Computed values

HSE06 hybrid DFT run on tetragonal Cu8V (I4/mmm, #139), +3% uniaxial strain along [001] (remark: not the ground state) finished: net magnetic moment = 0.33 μB per atom
DFT (PBEsol) run on tetragonal PbFe7 (I4/mmm, #139) finished: net magnetic moment = 2.03 μB per atom
HSE06 hybrid DFT run on rhombohedral MoVBr6 (R-3, #148) finished: net magnetic moment = 0.62 μB per atom
DFT-LDA run on tetragonal SnNi9Fe2 (P4/mmm, #123) finished: net magnetic moment = 0.82 μB per atom